When KSb2F11 (space group P-1) is calculated with r²SCAN, the net magnetization is 0.00 μ_B/atom.

We ran PBE on half-Heusler TaFeSb (space group F-43m) and found that its net magnetization is 0.00 μ_B/atom.